Within scalar-relativistic r²SCAN, a two-atom system of uncharged Si and Cu in free space (lowest electronic state found, the interaction energy over the bare nuclei's repulsion) (remark: not checked against measurements) is found to have a screening function φ(0.5 Å) of 0.0675, a screening function φ(0.6 Å) of 0.0470, a screening function φ(0.7 Å) of 0.0322, a screening function φ(0.8 Å) of 0.0210, a screening function φ(0.9 Å) of 0.0138 and a screening function φ(1 Å) of 0.00916.
a two-atom system of uncharged Sc and W in free space (lowest electronic state found, the interaction energy over the bare nuclei's repulsion) was studied in scalar-relativistic r²SCAN (remark: not checked against measurements; lacks spin-orbit coupling, which matters here), where its screening function φ(1 Å) equals 0.00593, its screening function φ(1.1 Å) equals 0.00402, its screening function φ(1.2 Å) equals 0.00269, its screening function φ(1.3 Å) equals 0.00174, its screening function φ(1.4 Å) equals 0.00107 and its screening function φ(1.5 Å) equals 0.000619.